DFT results

Within HSE06 hybrid DFT, the (101) surface of MgYSc4 (P4/mmm) (9.6 Å film) is found to have a work function φ of 3.05 eV. The V<sub>Pb</sub><sup>0</sup> defect (site 4 of 4) in Pb<sub>4</sub>Se<sub>4</sub>SnTe (Cm, monoclinic) (relative to the pure elements, supercell of 30 atoms) was studied in PET-OMat-S (machine-learned potential), where its E<sub>form</sub> equals 1.36 eV. Te substituting for As (site 6 of 8) in Ga3AlAs4 (P3m1) (1 in 24) was studied in BEEF-vdW (remark: doubtful: it includes the strain energy of another functional's geometry), where its substitution energy equals 0.76 eV. Within r2SCAN meta-GGA, Pd<sub>9</sub>VZn<sub>2</sub> (P4/mmm, tetragonal) is found to have a lattice constant a of 3.858 Å and a c-axis lattice parameter of 11.65 Å. Within r2SCAN meta-GGA, CaPbS<sub>3</sub>Zn (Cmcm, orthorhombic) is found to have a volume of 23.4 Å3/atom. Within DD-r²SCANH, Mg3Cd2Zn3O8 (P3m1) is found to have a calculated widest band gap in the vicinity of the Fermi level of 3.160 eV and a calculated HOMO-LUMO gap of 3.160 eV. Within MACE-MPA-0 (machine-learned potential), Au<sub>2</sub>LaY<sub>3</sub> (P4/mmm, tetragonal) is found to have an incompressibility of 52 GPa. Within HSE06 hybrid DFT, BiGaO<sub>3</sub> (010) (Pmc2<sub>1</sub>, orthorhombic) (11.8 Å thick) is found to have a surface energy γ of 0.98 J m⁻².